DFT (r2SCAN) gives Sc2TiIn3 [P4/mmm] a volume of 21.2 Å³ per atom.
hybrid DFT (HSE06) predicts that barium metasilicate (BaSiO₃) [P2₁2₁2₁] has a theoretical band gap of 6.38 eV.
GFN1-xTB (tight binding) gives ordered Sn₀.₁₂₅Ge₀.₂₅Si₀.₆₂₅ [P-42m] (+2% strain along the [001] axis, no transverse cell relaxation) a theoretical band gap of 0.00 eV.
SevenNet-l3i5 (machine-learned potential) predicts that Sc₄ZrCu [P4/mmm] has a volume of 22.1 Å³ per atom.
HSE06+BSE predicts that Mg2OS [Pmmn] (+1.6% biaxial strain in the (001) plane, other dimensions held) has a refractive index at 589 nm with excitons of 2.288.
PBEsol+DMFT predicts that titanium monofluoride (TiF) [R-3m] (P = 1.5 GPa) has a largest lasting moment of a d shell in the paramagnet of 0.084 μB, a largest instantaneous moment of a d shell of 1.551 μB and a mass enhancement of the quasiparticles of 1.245.
DFT (r2SCAN) gives BaScPt₂Zn [I-4m2] a density of states within about 0.2 eV of the Fermi level of 0.588 states/eV per atom, a Drude plasma energy (mean over directions) of 3.372 eV, a Drude plasma energy (in the basal plane) of 3.151 eV, a Drude plasma energy (along c) of 3.775 eV, a resistivity times mean free path, ρλ (mean over directions) of 19.89 10⁻¹⁶ Ω m² and a resistivity times mean free path, ρλ (in the basal plane) of 22.05 10⁻¹⁶ Ω m².
PBEsol+DMFT gives NiSi₂P₃ [Imm2] (+1% [100] uniaxial strain) a largest lasting moment of a d shell in the paramagnet of 0.099 μB, a largest instantaneous moment of a d shell of 0.986 μB and a mass enhancement of the quasiparticles of 1.263.
DFT (r2SCAN) gives Mg₂Zr₃Cu [P4/mmm] a density of states within about 0.2 eV of the Fermi level of 1.057 states/eV per atom, a Drude plasma energy (mean over directions) of 4.293 eV, a Drude plasma energy (in the basal plane) of 5.070 eV, a Drude plasma energy (along c) of 1.972 eV, a resistivity times mean free path, ρλ (mean over directions) of 10.83 10⁻¹⁶ Ω m² and a resistivity times mean free path, ρλ (in the basal plane) of 7.809 10⁻¹⁶ Ω m².
N12 predicts that SiN₂ [Pa-3] (-2% [111] uniaxial strain) (remark: without LO-TO splitting) has a highest zone-center phonon of 1056 cm⁻¹.
DFT-PBEsol gives Hf₂AlC [R-3m] a resistivity times mean free path, ρλ (in the basal plane) of 13.68 10⁻¹⁶ Ω m², a resistivity times mean free path, ρλ (along c) of 60.97 10⁻¹⁶ Ω m², a Poisson's ratio (Hill average) of 0.221, a longitudinal speed of sound in a polycrystal of 5.129 km/s, a transverse speed of sound in a polycrystal of 3.070 km/s and an elastic Debye temperature of 399.1 K.
PBEsol+D3(BJ) predicts that Rb2AuH5 [I4mm] has a volume of 17.9 Å³ per atom.
DFT (r2SCAN) predicts that Mg₂TeO₅ [Cmcm] has a hole mass (harmonic mean over directions) of 2.340 m_e.
hybrid DFT (HSE06) gives Fr4Au4SeS3 [Imm2] (remark: doubtful: it includes the strain energy of another functional's geometry) an energy of mixing from FrAuSe and FrAuS in the Cmcm structure of 1.361 meV/atom.
DFT (r2SCAN) predicts that SrAgSCl [P4/nmm] (+2.4% uniaxial strain along [001], other dimensions held) has a theoretical band gap of 1.58 eV.
HSEsol gives Al5P2As2Bi [R3m] (-0.5% biaxial strain in the (0001) plane) an energy relative to the unstrained cell of 0.654 meV/atom and a mean in-plane stress, positive in tension of -0.823 GPa.
DFT (r2SCAN) gives La3Au3SbP2H3 [R3] a theoretical band gap of 0.46 eV.
PET-MAD-S 1.6 (machine-learned potential) predicts that CsSbTe₂ [R3m] has a formation energy of -0.63 eV per atom.
TM gives WSi2 [Fddd] a density of states within about 0.2 eV of the Fermi level of 0.289 states/eV per atom.
Stillinger-Weber (force field) gives ordered Cd₀.₇₅Hg₀.₂₅S₀.₂₅Te₀.₇₅ [Pm] (P = 1.5 GPa) (remark: without LO-TO splitting) a highest zone-center phonon of 348 cm⁻¹.
hybrid DFT (HSE06) gives MgNi [R-3m] a theoretical band gap of 0.00 eV.
DFT (LDA) gives vanadium diphosphide (VP₂) [C2/m] a volume of 13.1 Å³ per atom.
r2SCAN-L predicts that PdPt₂Sb₂ [R-3m] (-1% [1-100] uniaxial strain) has a density of states within about 0.2 eV of the Fermi level of 0.380 states/eV per atom.
LAK predicts that Sn₂Bi₂STe₄ [P-3m1] has a hole mass (harmonic mean over directions) of 0.137 m_e.
hybrid DFT (HSE06) gives TiPd₃Zn₂ [P4/mmm] a theoretical band gap of 0.00 eV.
rigid-ion Morse (force field) predicts that magnesium metatitanate (MgTiO₃) [Cmcm] (fixed MgSiO₃ cell) has a lowest optical phonon at the zone centre (negative if imaginary) of 134.9 cm⁻¹.
DFT (r2SCAN) predicts that Be3Mg3S5Te [P3m1] has a density of 2.703 g/cm³, a mean distance to the nearest neighbour of 2.273 Å, a lattice constant a of 3.813 Å, a lattice constant c of 18.93 Å and a mean distance from the Be site to its 4 nearest neighbours of 2.292 Å.
hybrid DFT (HSE06) predicts that WNbRuCu [P2/m] has a density of states within about 0.2 eV of the Fermi level of 0.493 states/eV per atom and a mean Fermi velocity of 5.947 10⁵ m/s.
DFT (r2SCAN) gives NaAgAu₂Se₂ [C2/m] a volume of 26.7 Å³ per atom.
DFT (r2SCAN) predicts that PdCuO₂ [R-3m] has a volume of 11.1 Å³ per atom.
HSE12 predicts that Ru₃WO₈ [Immm] has a volume of 10.6 Å³ per atom.
vdW-DF2 gives ordered Mg₀.₅Zn₀.₅Hf [P4mm] a volume of 21.1 Å³ per atom.